Simulation summary

Within rVV10, C10HgMn2O10 [P-1] (at 4.5 GPa) (remark: doubtful) is found to have an electron effective mass m* of 2.15 m0.
Within GFN1-xTB (tight binding), HfSi4C5 [R3m] (remark: doubtful) is found to have an electron effective mass m* of 3.08 m0.
calcia [Pm-3m] (at 4 GPa) was studied in rSCAN, where its electron effective mass m* equals 0.60 m0. Experimentally, CaO (phase not stated) at ambient pressure has an electron mass of 0.68 m_e (700 to 800 K, polaron, Hall mobility).
Within r²SCAN+D3(BJ), C8H8Br4 [P21/c] (remark: doubtful) is found to have an electron effective mass m* of 2.38 m0.
strontium tin oxide [Imma] was studied in LMBJ, where its electron effective mass m* equals 0.37 m0.
Within PBEsol, Ba2Y2S5 [Ima2] is found to have an electron effective mass m* of 0.45 m0.
NaInHfF6 [P312] (+3% biaxial strain in the (10-10) plane) was studied in PBEsol, where its electron effective mass m* equals 0.73 m0.
Within TASK, ScGe2SbTe5 [P3m1] (at 1 GPa) is found to have an electron effective mass m* of 0.12 m0.
Within LDA, CHCl3 [P63] (at 3 GPa) is found to have an electron effective mass m* of 1.40 m0.
Within GLLB-SC, BaBiSe2F [P4/nmm] (+1% uniaxial strain along [110]) is found to have an electron effective mass m* of 0.18 m0.
Within GLLB-SC, BeCd6Te7 [R3] is found to have an electron effective mass m* of 0.10 m0.
beta-cristobalite silicon dioxide [I-42d] (+2.4% biaxial strain in the (100) plane, other dimensions held) was studied in PBEsol, where its electron effective mass m* equals 0.55 m0. Experiment gives SiO2 (amorphous) an electron mass of 0.5 m_e (film, tunnelling effective mass, thermally grown thin oxide, Fowler-Nordheim tunnelling).
tetragonal SrZrO3 [I4/mcm] (at 12 GPa) was studied in GLLB-SC, where its electron effective mass m* equals 0.77 m0.
Within PBEsol, Ag2CdSiS2Se2 [C2] (-1.6% uniaxial strain along [010]) is found to have an electron effective mass m* of 0.12 m0.
Within HLE17, PbCd3SeTe3 [Pmm2] (-0.5% biaxial strain in the (001) plane) (remark: doubtful) is found to have an electron effective mass m* of 0.49 m0.
Y4H11F [Cm] was studied in HSE06, where its electron effective mass m* equals 0.57 m0.
spinel zinc gallium oxide [Fd-3m] was studied in PBEsol, where its electron effective mass m* equals 0.24 m0.
phenanthrene (C14H10) (at 1 GPa) was studied in rVV10 (remark: doubtful), where its electron effective mass m* equals 2.56 m0.
CH7P7O4 [Pc] (+1% biaxial strain in the (100) plane) was studied in rVV10, where its electron effective mass m* equals 2.44 m0.
C12F8N4O2 [C2/m] was studied in PBEsol, where its electron effective mass m* equals 5.75 m0.
Within PBEsol, CsRbNaAs [P63mc] (at 2 GPa) is found to have an electron effective mass m* of 0.15 m0.
CuMn2InS4 [I-42m] (on the lattice of CuMn2InSe4) was studied in LDA, where its electron effective mass m* equals 0.20 m0.
Within HSE06, CaAlCl5 [C2/c] is found to have an electron effective mass m* of 0.67 m0.
SbS2 [C2/m] was studied in LDA, where its electron effective mass m* equals 0.31 m0.